Q: What does GGA-PBE give for monoclinic Nb$_2$VTaO$_{10}$ in Pm (remark: doubtful)?
A: The effective mass of electrons is 1.67 m_e.

Task: estimate the r²SCAN result for tetragonal SnRb$_2$Br$_2$Cl$_4$ in I4/mmm.
Answer: effective mass of electrons 0.44 m_e

Q: What does GGA-PBEsol give for monoclinic Sc$_3$LiNa$_2$N$_3$Cl$_3$ in Cm (remark: doubtful)?
A: The effective mass of electrons is 1.00 m_e.

Q: What does GGA-PBEsol give for a nanosheet of Al$_4$Te$_2$SeS?
A: The effective mass of electrons is 0.44 m_e.

Task: estimate the GGA-PBEsol result for rhombohedral ZnCd$_4$Te$_5$ in R3m.
Answer: effective mass of electrons 0.06 m_e

Task: estimate the GGA-PBEsol result for Li3AgC2O6 in P1.
Answer: effective mass of electrons 1.17 m_e

Q: What does GGA-PBEsol give for Zn2HfGeO6 in R3?
A: The effective mass of electrons is 0.30 m_e.

Q: What does r²SCAN give for orthorhombic InAlMgS$_4$ in Imma?
A: The effective mass of electrons is 0.36 m_e.